First-principles data

## wz-CoO(0001) with 5.7 bridging OH nm⁻², as a model of the native oxide on cobalt, reaction O-H* + Ru(tmm)(CO)3 → O-Ru(CO)3(tmm·H)* (Ru(tmm)(CO)3 = tricarbonyl(trimethylenemethane)ruthenium) at a full inhibitor layer of acetic acid (bound by AcOH + OH* → C2H3O2* + H2O; 5.7 per nm²), less one molecule per cell,, lateral cell area: 1.40 nm²
rev-vdW-DF2//r²SCAN+rVV10 results
remark: not checked against measurements; a higher saddle may lie on the way; an unconfirmed saddle; this method nearly closes the oxide's gap
transition-state energy (relative to the separated reactants): 0.99 eV
activation barrier (from the adsorbed state): 1.56 eV
shift of the transition-state energy by the inhibitor (inhibited less uninhibited surface, each at its best site): 0.55 eV

## substitutional Ta–S vacancy complex, with Ta at the Mo site, in freestanding monolayer 2H-MoS2
HSE06 results
remark: such sites, shapes and spins missed their lab check
distance from the Ta atom to its nearest neighbour, S (charge -1): 2.41 Å
Bader charge of the Ta atom (charge -1): 1.73 e

## hexagonal wurtzite AlN with a cation-site Mg fraction of 4.17% and an anion-site O fraction of 4.17%, zero pressure, one Al46Mg2N46O2 SQS
HSE06 results
longitudinal sound speed along c at open circuit: 10.96 km/s

## elementary step cyclo[C(CHC)CH(O)CHCHCHCH]* → cyclo[C(CHC)CH(O)CHCCHCH]* + H* on the Ru(10-11) surface
RPBE//rev-vdW-DF2 results
activation barrier from the adsorbed reactant: 0.62 eV

## the product complex of the gas-phase silylation NbI5 + Si2H6 → Nb(SiH3)I4 + SiH3I, singlet
ωB97X-D3(BJ) results
Nb-I distance (bond that the reaction breaks): 4.04 Å
Nb-I Mayer bond order (bond that the reaction breaks): 0.06
Si-Si distance (bond that the reaction breaks): 4.33 Å
Si-Si Mayer bond order (bond that the reaction breaks): 0.00
Nb-Si distance (bond that the reaction forms): 2.45 Å
Nb-Si Mayer bond order (bond that the reaction forms): 1.03

## N-terminated (10-11) surface of ε-phase TaN with a layer of adsorbed I atoms, simulation cell of 1.12 nm² in the surface plane
optB88-vdW//rev-vdW-DF2 results
remark: not checked against measurements
mean formation energy per adsorbate (6.3 per nm², against I2(g)): -2.04 eV

## aqueous conversion of [Cu(C6H4N3)(H2O)4]⁺ (square pyramidal, doublet, ligand bound by 1 ring N) to [Cu(C6H4N3)(H2O)5]⁺ (octahedral, doublet, ligand bound by 1 ring N), balanced by liquid water; ligand, in any protonation state: benzotriazole
ωB97M-V/SMD//B3LYP-D4 with no outer waters results
remark: not checked against measurements
standard Gibbs energy change at 25 °C: 0.8 kJ/mol

## c-Si, complex of substitutional Zn and a C interstitial defect, charge -1, spin 1/2, about C2v symmetry, nucleus: Si with 4 Si at 2.34 to 2.36 Å, 5.2 Å from the atom with the most spin, mean of 4 alike
r²SCAN on HSE06 geometries results
remark: a lower, rearranged state exists
net spin on the atom (in its Voronoi cell): 0.014 electrons

## amorphous In-Ga-Zn oxide (In:Ga:Zn = 5:1:6), O atom (neighbours Zn at 1.97 Å (which has 4 O), Zn at 2.04 Å (4 O), In at 2.13 Å (4 O), In at 2.27 Å (6 O); 2.62 Å from the defect) at an O vacancy holding one H (charge +1; as H on metal; the missing O was bonded to 1 In, 1 Ga and 1 Zn; nearest metals Ga at 1.8 Å, In at 2.0 Å, Zn at 2.8 Å, In at 3.4 Å and Zn at 3.7 Å)
r²SCAN ΔSCF results
remark: not checked against measurements; a learned potential made the glass; without the cell's charged background, about 0.2 eV higher per unit of positive charge
core-level O 1s binding-energy shift (relative to its element's mean in the defect-free film): 0.20 eV

## β-Si3N4(0001) carrying OH at 6.0 per nm² and NH at 6.0 per nm², with 4.0 OH per nm² converted to Cl, lateral cell area of 1.50 nm²
r²SCAN+rVV10 results
remark: the starting surface has a lower form
mean Bader charge before the modification (surface Si bonded to 1 Cl of the added atoms): 3.25 e
mean Bader charge after the modification (surface Si bonded to 1 Cl of the added atoms): 3.18 e
mean length of the intact back bonds to N before the modification (surface Si bonded to 1 Cl of the added atoms): 1.724 Å
mean length of the intact back bonds to N after the modification (surface Si bonded to 1 Cl of the added atoms): 1.711 Å

## HF-mediated Si–Sn bond scission in the SiGeSn model cluster SiH3-SnH3 in water, 3 additional explicit H₂O, etchant at 1 mol L⁻¹, associative reaction path
DLPNO-CCSD(T)/CBS//B3LYP-D4 plus ωB97M-V/SMD solvation results
remark: this method missed its lab check; no saddle was found, so a constrained structure stands in for it
Gibbs energy of the second transition state relative to the separated reactants (Si-Sn breaks, 25 °C): 84.2 kJ/mol

## N on O's site in amorphous InGaZnO4, at an O site originally bonded to Zn at 1.91 Å, In at 2.16 Å, In at 2.16 Å, In at 2.29 Å, Fermi level at the conduction band minimum, against ½N2 and ½O2
r2SCAN results
remark: a learned potential made the glass; not checked against measurements, and a related check on crystals missed; a single hole may be bound too weakly; one site in one model
formation energy (charge 0): 4.95 eV